clean AlN(10-10), Co atom (in C12H10Co2O6; bonded to 5 C, and to Al of the surface) of reacted dicobalt hexacarbonyl tert-butylacetylene (rearranged), surface coverage 0.59 nm⁻² by r²SCAN ΔSCF on r²SCAN+rVV10 geometries (remark: not checked against measurements; other products may be lower; less sure for a transition metal in a compound) => initial-state part of the Co 2p3/2 shift (relative to Co bonded to 5 C and Co in gaseous CCTBA) 0.06 eV